Calculated properties

We ran r2SCAN+rVV10 on aniline adsorbed on bare Cu(111) surface (slab cell with a surface area of 0.88 nm²) and found that its closest approach of the molecule's N to any surface Cu atom is 2.21 Å and its net molecular charge in the adsorbed state (Bader partitioning) is 0.06 e.